Computed values

| Crystal | Space group | Method | K_0 [GPa] |
|---|---|---|---|
| AlGa2P2As | P3m1 | PBE | 73 |